First-principles data

formula, system, functional, remark, E_seg relative to a substitutional site in bulk Al3Sc (negative if bound) [eV]
Σ5 (310)[001] symmetric tilt CSL boundary in L1₂ Al3Sc with Sc substituted by Mn, "Sc-site substitution, d = 0.4 Å from the GB plane, GB area per solute 1.06 nm²", r2SCAN meta-GGA, not checked against measurements, -0.27